Simulation summary

With DFT-r2SCAN, we obtain for MgZn2O3 [P-3m1] an atomic volume of 9.6 Å3/atom.
Calculations on Ag2HgGeTe4 [I-42m] with DFT (LDA) yield an atomic volume of 30.4 Å3/atom.
With DFT-PBEsol, we obtain for RuGe2 [C2/m] an atomic volume of 15.3 Å3/atom.
Calculations on CdZn5O6 [P31m] with DFT-PBEsol yield an atomic volume of 12.4 Å3/atom.
Calculations on Hf3Mn2Pd [P4/mmm] with vdW-DF-C09 yield an atomic volume of 16.1 Å3/atom.
Calculations on TaGaSeCl4 [C2] with vdW-DF2 yield an atomic volume of 29.8 Å3/atom.
With HSE06+D3(BJ), we obtain for ordered Sn0.5Si0.5STe [P2_1] an atomic volume of 29.4 Å3/atom.
With DFT-PBEsol, we obtain for ordered CaCuP0.5As0.5 [P-6m2] (+1.6% uniaxial strain along [1-100]) an atomic volume of 18.7 Å3/atom.
Calculations on Ti3AgN [P6_3/mmc] with MS2 yield an atomic volume of 14.1 Å3/atom.
With r2SCAN+SOC, we obtain for HfV2Rh9 [P-3m1] an atomic volume of 14.0 Å3/atom.
Calculations on CdHg3Te4 [I-42m] with DFT-r2SCAN yield an atomic volume of 35.5 Å3/atom.
With MS-B86bl, we obtain for Ga4AsN3 [P-43m] an atomic volume of 14.1 Å3/atom.
With r2SCAN+D3(BJ)-ATM, we obtain for Y6Zn3AlGa2 [Immm] (+1.2% uniaxial strain along [001]) an atomic volume of 22.6 Å3/atom.
Calculations on InGa3AsBi3 [Amm2] with DFT-r2SCAN yield an atomic volume of 31.1 Å3/atom.
Calculations on MgHgGe2As4 [I-4] with DFT-HSE06 yield an atomic volume of 25.0 Å3/atom.
Calculations on Al2BiSbO8 [Immm] with DFT-HSE06 yield an atomic volume of 10.6 Å3/atom.